First-principles data

Formula & System & Theory & Remark & Defect relaxation volume for q = 0 [Å3] \\
\hline
diamond (C) & interstitial Ge, in the most stable geometry along its diffusion pathway & HSE06 hybrid DFT & the same calculation in r2SCAN missed its lab check & 21.1 \\